First-principles data

Ti6PtSn (space group Pm-3), Va_Sn[0], 32-atom cell, chemical potentials of the pure elements
functional: r²SCAN
formation enthalpy: 4.20 eV

Zn3InAlSe6 (space group R3), Va_Se[0] (next to 1 Al, 1 In and 1 Zn), 33-atom cell, chemical potentials of the pure elements
functional: r²SCAN
formation enthalpy: 2.64 eV

ordered In0.75Ga0.25P (space group I212121), Va_P[0] (next to 2 Ga and 2 In), 32-atom cell, chemical potentials of the pure elements
functional: HSE
remark: doubtful: it includes the strain energy of another functional's geometry
formation enthalpy: 2.97 eV

Pd14AuBi (space group P4/mmm), Au_Pd[0] (site 4 of 5), 32-atom cell, chemical potentials of the pure elements
functional: N12
remark: doubtful: it includes the strain energy of another functional's geometry
formation enthalpy: -0.26 eV

GdAlO3 (space group Imma), Va_O[0] (5-fold site), 40-atom cell, chemical potentials of the pure elements
functional: GGA-PBEsol
formation enthalpy: 6.34 eV

SnGe10Si (space group Cm), neutral Ge vacancy (site 5 of 10), 36-atom cell, from the pure elements
functional: LAK
remark: doubtful: it includes the strain energy of another functional's geometry
formation enthalpy: 1.19 eV

Ru2CoPtAl4 (space group Cmmm), Pt_Ru[0], 32-atom cell, chemical potentials of the pure elements
functional: r²SCAN
formation enthalpy: -1.12 eV

Ti7MoC4 (space group R3m), neutral Ti vacancy (site 2 of 3), 24-atom cell, from the pure elements
functional: HSE
remark: doubtful: it includes the strain energy of another functional's geometry
formation enthalpy: 4.45 eV

FePt12In3 (space group P4/mmm), Va_Pt[0] (site 1 of 5), 32-atom cell, chemical potentials of the pure elements
functional: r2SCAN+rVV10
formation enthalpy: 1.79 eV

Y4SiPTe2 (space group P2/m), neutral C interstitial, 32-atom cell, from the pure elements
functional: r2SCAN+SOC
remark: doubtful: it includes the strain energy of another functional's geometry
formation enthalpy: 1.81 eV

Rb2SiH5F (space group I4mm), neutral F vacancy, 36-atom cell, from the pure elements
functional: AM05
remark: doubtful: it includes the strain energy of another functional's geometry
formation enthalpy: 5.71 eV

Cd6SSe2Te3 (space group P-4m2), Cd_Te[0] (site 1 of 2), 24-atom cell, chemical potentials of the pure elements
functional: r²SCAN
formation enthalpy: 3.35 eV

Y3CuSiSe7 (space group P63), neutral Y vacancy, 24-atom cell, from the pure elements
functional: GGA-PBEsol
formation enthalpy: 7.03 eV

Mg6Ir (space group Cmcm), Va_Ir[0], 42-atom simulation cell, Ir-rich chemical potentials
functional: r²SCAN
formation enthalpy: 2.06 eV

Rh4Pt (space group I4/m), neutral Pt-on-Rh antisite, 30-atom cell, Pt-rich
functional: HSE
remark: doubtful: it includes the strain energy of another functional's geometry
formation enthalpy: -0.06 eV

BiSO (space group I4/mmm), Va_S[0], 30-atom cell, chemical potentials of the pure elements
functional: r2SCAN+D3(BJ)
formation enthalpy: 0.76 eV

In4GaBAs6 (space group P1), Va_In[0] (site 3 of 4), 36-atom cell, chemical potentials of the pure elements
functional: GGA-PBEsol
formation enthalpy: 2.43 eV

Sc4PdAg3 (space group P4/mmm), Va_Sc[0] (8-fold site), 32-atom cell, chemical potentials of the pure elements
functional: GGA-PBEsol
formation enthalpy: 2.10 eV

Cs2PtCl2Br2 (space group Pmm2), neutral Cl vacancy, 28-atom cell, from the pure elements
functional: GGA-PBEsol
formation enthalpy: 2.96 eV

Sc2PdCu (space group P4/mmm), neutral Sc-on-Cu antisite, 32-atom cell, from the pure elements
functional: BEEF-vdW
remark: doubtful: it includes the strain energy of another functional's geometry
formation enthalpy: 1.75 eV

Mg2Pt4AlSi3 (space group P-4m2), Pt_Si[0] (8-fold site), 40-atom cell, chemical potentials of the pure elements
functional: LAK
remark: doubtful: it includes the strain energy of another functional's geometry
formation enthalpy: -1.39 eV

Na2PdCl6, Na_Pd[0] in a sheet, 36-atom cell, chemical potentials of the pure elements
functional: optB86b-vdW
remark: doubtful: it includes the strain energy of another functional's geometry
formation enthalpy: 2.25 eV

TiSi2C3 (space group Cm), Va_Si[0] (site 2 of 4), 48-atom cell, chemical potentials of the pure elements
functional: GGA-PBEsol
formation enthalpy: 4.73 eV

Sn3Si4Ge7 (space group R3), Va_Ge[0] (site 2 of 3), 28-atom cell, chemical potentials of the pure elements
functional: HSE
remark: doubtful: it includes the strain energy of another functional's geometry
formation enthalpy: 3.51 eV

Hf2Mn3Fe (space group R-3m), Hf_Fe[0], 24-atom cell, chemical potentials of the pure elements
functional: HSE
remark: doubtful: it includes the strain energy of another functional's geometry
formation enthalpy: 2.23 eV

USiS (space group P4/nmm), Va_Si[0], 24-atom cell, chemical potentials of the pure elements
functional: PBEsol+D4
remark: doubtful: it includes the strain energy of another functional's geometry
formation enthalpy: 2.53 eV

YNb2Pd9 (space group I4/mmm), Va_Pd[0] (site 3 of 4), 24-atom cell, chemical potentials of the pure elements
functional: GGA-PBEsol
formation enthalpy: 2.07 eV

BaPd2P (space group I41/amd), neutral O interstitial, 32-atom cell, from the pure elements
functional: SevenNet-0 (machine-learned potential)
formation enthalpy: -1.54 eV

Sr2ScSbO6 (space group C2/m), Li_i[0], 30-atom cell, chemical potentials of the pure elements
functional: SCAN+rVV10
remark: doubtful: it includes the strain energy of another functional's geometry
formation enthalpy: 2.37 eV

Hf3Zr3CoSb2 (space group P-62m), neutral Sb vacancy, 27-atom cell, from the pure elements
functional: MACE-MPA-0 (machine-learned potential)
formation enthalpy: 3.59 eV

Ba3Ca3As2P4 (space group P-62m), O_i[0], 36-atom cell, chemical potentials of the pure elements
functional: SOGGA
remark: doubtful: it includes the strain energy of another functional's geometry
formation enthalpy: -3.51 eV

NaCuMnSe2 (space group Cm), Va_Mn[0], 30-atom cell, chemical potentials of the pure elements
functional: BEEF-vdW
remark: doubtful: it includes the strain energy of another functional's geometry
formation enthalpy: 0.76 eV